mono(dimethylamino)silane on bare GaP(110) (adsorbed without dissociation, 0.80/nm²) was studied in r2SCAN+rVV10, where its length of the shortest adsorbate-to-surface N-Ga bond equals 2.17 angstrom, its largest Si-N bond length change upon adsorption equals 0.090 angstrom, its largest C-N bond length change upon adsorption equals 0.039 angstrom and its largest Si-H bond length change upon adsorption equals -0.014 angstrom.